Formula  Symmetry  Case  Theory  Remark  Energy of formation [eV]
ordered Sc0.6In0.4N  #166  V_Sc⁰ defect (site 1 of 2), relative to the pure elements, supercell of 30 atoms  DFT-PBE  -  8.90
InN  #139  In_i⁰ defect, 32-atom supercell at -0.75% equibiaxial strain parallel to (001), In-rich growth conditions  DFT-PBE  doubtful  7.96
ordered MoS1.5Te0.5  #156  Mo_Te⁰ defect, relative to the pure elements, supercell of 24 atoms  DFT (LDA)  doubtful: it includes the strain energy of another functional's geometry  4.31
ordered SnSi1.5Ge0.5N4  #6  V_N⁰ defect (site 3 of 8), relative to the pure elements, supercell of 28 atoms  r2SCAN+D3(BJ)-ATM  -  3.90
cubic Na3SbSe4  #217  Sb_Na⁰ defect, relative to the pure elements, supercell of 32 atoms  DFT-PBEsol  -  2.25
ordered Ta0.5Nb0.5S0.5Se1.5  #156  V_Ta⁰ defect, relative to the pure elements, supercell of 24 atoms  PET-OMat-S (machine-learned potential)  doubtful: it includes the strain energy of another functional's geometry  4.18
Ga2InSbAs2  #156  Ga_i⁰ defect, relative to the pure elements, supercell of 24 atoms  DFT (LDA)  -  1.65
Ge3SSeTe  #8  Se_Te⁰ defect, relative to the pure elements, supercell of 24 atoms  DFT-PBEsol  -  -0.30